r²SCAN+D3(BJ) gives Cs₂Cd₂OSe₂ [#12] a static relative permittivity of 11.

r2SCAN predicts that SrSnWO₆ [#149] has a static relative permittivity of 15.

PBEsol gives Sr₂Ca₂AsS₂Cl [#44] (remark: doubtful) a static relative permittivity of 14.

r2SCAN gives MgZnGeS₄ [#82] a static relative permittivity of 8.

PBEsol gives Mg2As2S4BrCl [Cm] a static relative permittivity of 24.

r²SCAN+D3(BJ)-ATM gives rubidium bisulfide [#11] (+1.5% biaxial strain in the (010) plane, other dimensions held) a static relative permittivity of 6.

r2SCAN gives Sr2TaNbO7 [Cm] (-1.5% biaxial strain in the (001) plane) a static relative permittivity of 10.

r2SCAN gives Mg₃Se₂Te [#44] a static relative permittivity of 7.